First-principles data

compound, case, method, remark, harmonic free energy of adsorption at 10 Pa (200 °C) [eV], harmonic free energy of adsorption at 10 Pa (300 °C) [eV], harmonic free energy of adsorption at 10 Pa (400 °C) [eV]
C(CH₂)CHCHCHCH ring adsorbed on Ir(111), -, r²SCAN+rVV10//rev-vdW-DF2, the same calculation in rev-vdW-DF2 missed its lab check on binding energies, -2.82, -2.52, -2.22
CH3C(CH3)O adsorbed on Si-terminated C54-TiSi2(111), -, r²SCAN+rVV10//rev-vdW-DF2, the same calculation in rev-vdW-DF2 missed its lab check on binding energies, 0.20, 0.50, 0.79
NO adsorbed on Si-terminated CoSi2(111), -, r²SCAN+rVV10//rev-vdW-DF2, the same calculation in rev-vdW-DF2 missed its lab check on binding energies, -0.44, -0.18, 0.08
SiO/Mo(111), -, r²SCAN+rVV10//rev-vdW-DF2, the same calculation in rev-vdW-DF2 missed its lab check on binding energies, -3.49, -3.24, -3.00
MoOBr₂ on Si-terminated Mo₃Si(110), -, optB88-vdW//rev-vdW-DF2, the same calculation in rev-vdW-DF2 missed its lab check on binding energies, -2.58, -2.28, -1.98
CH₃CHCH₂/Rh(111), -, rev-vdW-DF2, this method missed its lab check on binding energies, -0.01, 0.25, 0.50
Ni(iPr-dad)2 adsorbed on Al/Ni-terminated NiAl(110), "iPr-dad: 1,4-diisopropyl-1,4-diazabutadiene", r²SCAN+rVV10//rev-vdW-DF2, the same calculation in rev-vdW-DF2 missed its lab check on binding energies, 0.24, 0.53, 0.82
WO₂Cl on Si-terminated tetragonal WSi₂(112), -, rev-vdW-DF2, this method missed its lab check on binding energies, -3.29, -2.98, -2.68
CH₃CHCO/Co(0001), -, r²SCAN+rVV10//rev-vdW-DF2, the same calculation in rev-vdW-DF2 missed its lab check on binding energies, -0.31, -0.03, 0.24
PH3 adsorbed on Ru(0001), -, r²SCAN+rVV10//rev-vdW-DF2, "the same calculation in rev-vdW-DF2 missed its lab check on binding energies; some starts fell apart, so it may be short-lived", -0.71, -0.49, -0.28
CHCOH/Ni(111), -, RPBE//rev-vdW-DF2, the same calculation in rev-vdW-DF2 missed its lab check on binding energies, -0.98, -0.70, -0.43
SiCl3I adsorbed on Si-terminated NbSi2(10-12), -, rev-vdW-DF2, this method missed its lab check on binding energies, 0.70, 0.95, 1.20
I2 adsorbed on Al-terminated Al3Ta(110), -, RPBE//rev-vdW-DF2, "the same calculation in rev-vdW-DF2 missed its lab check on binding energies; some starts fell apart, so it may be short-lived", 0.12, 0.35, 0.58
NiCp(NO) adsorbed on Ni/Si-terminated NiSi(010) (axes b < a < c), -, r²SCAN+rVV10//rev-vdW-DF2, the same calculation in rev-vdW-DF2 missed its lab check on binding energies, -2.00, -1.73, -1.46
Si-terminated IrSi(011) slab (axes b < a < c) carrying adsorbed HCN, -, rev-vdW-DF2, this method missed its lab check on binding energies, -0.03, 0.22, 0.48
Hdmap adsorbed on Al-terminated θ-CuAl2(001), Hdmap: 1-dimethylamino-2-propanol, optB88-vdW//rev-vdW-DF2, the same calculation in rev-vdW-DF2 missed its lab check on binding energies, 0.11, 0.41, 0.70
MoCl₅ on Si-terminated tetragonal MoSi₂(112), -, optB88-vdW//rev-vdW-DF2, "the same calculation in rev-vdW-DF2 missed its lab check on binding energies; some starts fell apart, so it may be short-lived", -1.98, -1.69, -1.41
HCN adsorbed on Al/Ir-terminated IrAl(110), -, r²SCAN+rVV10//rev-vdW-DF2, the same calculation in rev-vdW-DF2 missed its lab check on binding energies, -0.31, -0.06, 0.19
NO adsorbate on the mixed molybdenum/nitrogen termination of beta-Mo₂N(001), -, RPBE//rev-vdW-DF2, the same calculation in rev-vdW-DF2 missed its lab check on binding energies, -1.54, -1.27, -1.01
CH₄ on Al-terminated γ-TiAl(110), -, optB88-vdW//rev-vdW-DF2, the same calculation in rev-vdW-DF2 missed its lab check on binding energies, 0.65, 0.80, 0.95
tmeda adsorbed on Co/Si-terminated CoSi(100), tmeda: tetramethylethylenediamine, r²SCAN+rVV10//rev-vdW-DF2, the same calculation in rev-vdW-DF2 missed its lab check on binding energies; the slab's lower magnetic state isn't used, -0.69, -0.38, -0.07
CH₃C(CH₂)CH₃/Cu(111), -, r²SCAN+rVV10//rev-vdW-DF2, the same calculation in rev-vdW-DF2 missed its lab check on binding energies, 0.44, 0.67, 0.90
HF on Si-terminated Mo₅Si₃(110), -, r²SCAN+rVV10//rev-vdW-DF2, the same calculation in rev-vdW-DF2 missed its lab check on binding energies, 0.70, 0.88, 1.07
HCN on Al-terminated RuAl(100), -, RPBE//rev-vdW-DF2, the same calculation in rev-vdW-DF2 missed its lab check on binding energies, 0.48, 0.75, 1.01